Within DFT-r2SCAN, CdZn2O3 (R3) is found to have a harmonic mean of the directional hole effective masses of 0.394 m0.
A neutral H interstitial in diamond-cubic Ge (Fd-3m) (32-atom cell, from the pure elements) was studied in RPBE (remark: doubtful: it includes the strain energy of another functional's geometry), where its formation enthalpy equals 1.6 eV.
Cd2ZnS3 (F222) was studied in DFT (LDA), where its V/N equals 22 Å³ per atom.
An ultrathin sheet of TiSSe (P3m1, #156) (1L) was studied in r²SCAN+D3(BJ), where its electron work function equals 5.5 eV.
Within PET-MAD-S 1.6 (machine-learned potential), a (11-20) slab of GaZnPtBa (R3m, #160) (4.4 Å thick film) is found to have a γ_surf of 0.8 J m-2.
Within DFT-PBEsol, LaSi2TaO8 (I-4m2, #119) (remark: doubtful) is found to have an average electron effective mass of 2.13 m0.
A (11-20) film of AlCu (about 10 Å thick, with Ga for the outermost Al) was studied in LDA+SOC, where its theoretical electronic band gap equals 0.0 eV.
A sheet of InGaSe2 (P3m1) (3 layers) was studied in HSE06@PBE (remark: doubtful), where its IP equals 5.7 eV.
Within DFT-PBE, the (100) surface of Hg2MgSTe2 (Imm2) (4.5 Å film) is found to have an IP of 5.2 eV.
Within PBE+D3(BJ), a sheet of In2SeS (R3m) (3 layers) is found to have an average nearest-neighbor distance of 2.598 Å, a z_max − z_min of the atomic positions of 21.62 Å and a mean interlayer distance of 8.171 Å.
A neutral N vacancy (next to 2 In and 4 Sc) in Sc5InN6 (C2/m) (36-atom cell, from the pure elements) was studied in PET-OMAD-S (machine-learned potential), where its formation enthalpy equals 2.5 eV.
An ultrathin sheet of ordered W0.5Mo0.5Se2 (Pmma, #51) (thickness of 2 layers) was studied in DFT (LDA), where its IP equals 5.3 eV.
Within HSEsol, a sheet of PbICl (remark: doubtful) is found to have a conduction band minimum below the vacuum level of 3.8 eV.
A (110) film of PtCdPb (about 9 Å thick, with Hg for the outermost Cd) was studied in DFT-PBEsol, where its electron work function equals 4.4 eV.
A (010) slab of ordered W0.2Mo0.8 (Fmmm, #69) (6.7 Å thick film) was studied in DFT-PBEsol, where its electron work function equals 4.8 eV.
Within DFT-r2SCAN, a (110) slab of B1 cerium monosulfide (10.1 Å thick film) is found to have an electron work function of 2.3 eV. In the lab, CeS (phase not stated) shows a work function of 3.66 eV (1500 K, thermionic emission).
ordered Sn0.25Ge0.625Si0.125 (P3m1, #156) was studied in SCAN, where its near-Fermi-level density of states (DOS, window half-width ≈ 0.4 eV) equals 0.096 states/eV per atom.
A (110) slab of beta-mercury sulfide (16.6 Å thick film) was studied in LAK, where its IP equals 5.8 eV. Experimentally, HgS (phase not stated) has an ionisation energy of 5.9 eV (photoelectric threshold).
Within revPBE, a (110) slab of gamma-copper(I) bromide (F-43m, #216) (12.1 Å thick film) (remark: doubtful: it includes the strain energy of another functional's geometry) is found to have a γ_surf of -0.3 J m-2.
A (110) slab of SiCO4 (C222_1, #20) (4.4 Å thick film) was studied in DFT-PBEsol, where its conduction band minimum below the vacuum level equals 2.3 eV.
Within non-SCC DFTB+LJ (tight binding), a sheet of r-BN (R3m) (4 layers) is found to have an average electron effective mass of 0.53 m0.
Within r²SCAN+rVV10, a neutral In-on-Sb antisite (site 3 of 4) in In5AlSb6 (Pmm2) (24-atom cell) (remark: doubtful: the moment doesn't fit the electron count, so bands are partly filled on this k-mesh) is found to have a net spin magnetisation per cell of 0.555 μ_B and a largest single-site spin moment (m_max) of 0.046 μ_B.
AgKSiO3 (C2/c, #15) was studied in DFT-PBEsol, where its average electron effective mass equals 0.43 m0.
AlIr (R-3m, #166) was studied in DFT-PBEsol (remark: doubtful), where its near-Fermi-level density of states (DOS, window half-width ≈ 0.4 eV) equals 0.269 states/eV per atom.
The (001) surface of Al4GeO8 (C2/m) (22.7 Å film) was studied in rigid-ion Morse (force field), where its γ_surf equals 2.4 J m-2.
A film, in (100) orientation, of MoW2Si6 (thickness ≈ 12 Å, indexed as {112} in the underlying tetragonal cell, Al substituted for the outermost Si) was studied in DFT-PBE, where its electron work function equals 4.6 eV.
The (010) surface of HfZrO4 (P21/m) (7.2 Å film) was studied in HSE06@PBE, where its conduction band minimum below the vacuum level equals 1.6 eV.
L10 GaMn (P4/mmm, #123) was studied in DFT-PBE, where its a equals 2.716 Å, its c-axis lattice parameter equals 3.656 Å, its ρ equals 7.675 g/cm3, its average nearest-neighbor distance equals 2.651 Å and its minimum atomic pair distance r_min equals 2.651 Å.
A (11-20) slab of α-magnesium bismuthide (7.0 Å thick film) was studied in MACE-MPA-0+D3(BJ) (machine-learned potential), where its γ_surf equals 0.6 J m-2.
Within DFT-PBE, VMn (Pm-3m, #221) is found to have a near-Fermi-level density of states (DOS, window half-width ≈ 0.4 eV) of 0.501 states/eV per atom.
A Se_{S}^{0} center in ordered AlSe0.5S0.5 (Pmn2_1, #31) (32-atom supercell, elemental reference states) was studied in DFT-PBE, where its formation enthalpy equals 0.4 eV.
Within PBE+D3(BJ), a (0001) slab of β-silicon nitride (P6_3/m, #176) (7.3 Å thick film) (remark: doubtful: it includes the strain energy of another functional's geometry) is found to have a γ_surf of 3.1 J m-2. When Si3N4 (phase not stated) is measured, the mean surface energy is 1.8 J/m² (clean powder surface).